At the RPBE level, a N–vacancy defect pair (N_i–V_Ti) in Ti5Si3 (P63/mcm, #193) (vacant Ti site, Wyckoff position 4d) (remark: not checked against measurements; a lower pair with a displaced host atom isn't counted; only metastable, as the same atoms are lower as a pair) shows a formation energy relative to that of N's most stable site (extreme Ti-rich limit, where a native defect costs no energy) of 6.51 eV, a formation energy relative to that of N's most stable site (extreme Si-rich limit, where a native defect costs no energy) of 5.08 eV and a formation energy relative to that of N's most stable site (chemical potentials midway between their two extremes) of 5.79 eV.
At the r2SCAN with half a core hole level, an O atom (neighbours Ga at 1.92 Å (which has 4 O), Zn at 2.00 Å (4 O), Zn at 2.01 Å (4 O), Zn at 2.15 Å (4 O); 3.04 Å from the defect) at an O vacancy (charge 0; the missing O was bonded to 2 Ga and 1 Zn; nearest metals Ga at 1.7 Å, Zn at 1.9 Å, Ga at 2.9 Å, Ga at 3.0 Å and Ga at 3.6 Å) in amorphous Ga-Zn oxide (Ga:Zn = 1:1) (1 eV broadening, energy scale calibrated to ZnO's measured peak) (remark: such values missed their lab check; a learned potential made the glass; includes a lasting rearrangement of the glass) shows an onset of the O K-edge absorption (where the cross-section reaches 0.25 Mb) of 532.47 eV, a centroid of the O K-edge absorption (over 528 to 548 eV) of 538.74 eV, a peak energy of the O K-edge absorption (1st of 3 peaks) of 535.4 eV, a peak energy of the O K-edge absorption (2nd of 3 peaks) of 538.1 eV and a peak energy of the O K-edge absorption (3rd of 3 peaks) of 546.0 eV.
At the RPBE//r2SCAN+rVV10 level, the ligand transfer F* + Zn(CH3)2 → CH3* + ZnF(CH3), which hands CH3 to a top Al atom (originally bonded to 2 O and 2 F) on surface-fluorinated α-Al2O3(0001), 10.2 F nm⁻² (1.37 nm² slab cell) (remark: not checked against measurements; the starting site has a lower form) shows an adsorption energy before reaction (negative if bound) of 0.23 eV, a reaction energy (from the separated reactants to the separated products) of 0.54 eV, a reaction energy (from the separated reactants to the adsorbed products, before desorption) of 0.36 eV and a desorption energy of the gaseous product of 0.18 eV.
At the PBEsol ΔSCF on r2SCAN+rVV10 geometries level, a C atom (in C6H14N; bonded to 3 H and C; one of 4 alike) of the adsorbed product of the step SiH3(NiPr2) → SiH3* + NiPr2* on pristine GaAs (110) facet (θ = 0.74 nm⁻²) (remark: its lab check passed, but had no case like this; the product may have lower forms) shows a core-level C 1s binding energy (from the vacuum level of the adsorbate-free surface, calibrated to one measured line) of 289.00 eV.
At the r2SCAN+rVV10//rev-vdW-DF2 level, CH3OH on the hfac-covered Ru(0001) surface (1.3 hfac nm⁻²) (1.59 nm² cell, hfac: hexafluoroacetylacetonate) (remark: the same calculation in rev-vdW-DF2 missed its lab check on clean surfaces) shows an adsorption energy (negative if bound) of -1.34 eV.
At the HSE06 level, C on Si's site near the interface of nitrided SiO2 on the polar faces of 4H-SiC (3.9 Å into the 4H-SiC from interface 2, the C face, (000-1), of 4H-SiC against nitrided SiO2, at a site bonded to 4 C) (remark: one site in one model; a metastable level; this method missed its lab check) shows a vertical level above valence band of 4H-SiC (charge -1 to -2) of 3.75 eV, a relaxation energy after the vertical transition (charge -1 to -2) of 0.73 eV, a vertical level above valence band of 4H-SiC (charge -2 to -1) of 2.02 eV, a relaxation energy after the vertical transition (charge -2 to -1) of 1.00 eV and a mass-weighted displacement ΔQ between the charge states (-1/-2) of 1.4 amu^½ Å.
At the HSE06 level, Cr on Ti's site in rutile TiO2 (P42/mnm) (charge +1, spin 1/2, about C1 symmetry, nucleus: O with 1 Cr at 1.84 Å and 2 Ti at 2.01 to 2.06 Å, 1.84 Å from the atom with the most spin) shows a net p spin on the atom (in its PAW sphere) of -0.015 electrons.
According to transition-state theory on r2SCAN+rVV10, the reaction Se-Se + HBr → Se-Br + H-Se of one molecule with one Se-Se bond in GeSe2 (amorphous) (at one 2.34 Å bond picked for a low transition state and for a low product, with the attacked Se bonded to 1 Se and 1 Ge, and the leaving Se to 1 Se and 1 Ge at an angle of 101° to the bond) (remark: not checked against measurements; a learned potential made the glass; other bonds change too; may be several orders of magnitude too high; the highest of 2 saddles; no tunnelling or back reaction) has a log10 of the rate constant in s⁻¹ (once the molecule is beside the bond, 25 °C) of -5.7.